Calculations on Cu2BaNb2O7 [I4/mmm] with MACE-MPA-0 (machine-learned potential) (remark: without LO-TO splitting) yield an ω_max(Γ) of 536 cm⁻¹.

With r2SCAN+D3(BJ), we obtain for C2H10N2OSe3W [P21/c] a computed lowest direct band-gap energy E_dir of 2.308 eV.

Calculations on Ga5NSb4 [Imm2] with DFT (r2SCAN) yield an E_form of -0.10 eV atom⁻¹.

Calculations on MgZrPd2 [P63/mmc] with DFT (LDA) yield a DOS within ~0.2 eV of E_F of 0.627 states/eV per atom.

Calculations on CaRhAs [P213] with hybrid DFT (HSE06) yield a DOS within ~0.4 eV of E_F of 0.226 states/eV per atom.

Calculations on Ba2YZrO6 [C2/m] (+0.75% (010) biaxial strain) with DFT-PBEsol yield a V/N of 15.6 Å^3/atom.

Calculations on TaMoSi2C4 [P3m1] (pressure: 6 GPa) with DFT-PBEsol yield a DOS within ~0.2 eV of E_F of 0.382 states/eV per atom.

Calculations on Hf8NiAu3 [P4/mmm] with PET-OMat-S (machine-learned potential) (remark: without LO-TO splitting) yield an ω_max(Γ) of 157 cm⁻¹.

Calculations on AgCeCu2 [P63/mmc] with DFT (r2SCAN) (remark: doubtful) yield a V/N of 18.5 Å^3/atom.

With PET-OMat-S+D3(BJ) (machine-learned potential), we obtain for NaAcPb2S4 [Cmme] a VRH shear modulus G of 26.65 GPa, a Hill Young's modulus E_H of 68.50 GPa, a maximum phonon frequency at Γ (simulation cell) of 295.4 cm⁻¹, a ΔE relative to the I4/mmm configuration of 20.72 meV atom⁻¹, a Poisson's ratio ν_H in the Hill approximation of 0.285 and a polycrystalline longitudinal sound velocity of 3.739 km s⁻¹.

Calculations on Ni5GaP [P4/mmm] (-0.8% biaxial strain in the (100) plane) with hybrid DFT (HSE06) yield a computed VBM–CBM gap of 0.00 eV.

Calculations on PbCd5S4Se2 [P3m1] with DFT (LDA) yield a computed VBM–CBM gap of 0.48 eV.